| Formula | Symmetry | Method | Free-carrier plasma energy without interband screening [eV] | Minimum unscreened plasma energy over polarizations [eV] | Lowest plasmon energy ħω_pl [eV] | −ε1/ε2 at 633 nm | Solar-weighted absorptance of an optically thick sample [%] | Luminous transmittance of a 10 nm thick film [%] |
|---|---|---|---|---|---|---|---|---|
| CaNi4Si2 | I4/mcm | DFT-r2SCAN | 3.72 | 3.16 | 7.03 | 0.55 | 43 | 44 |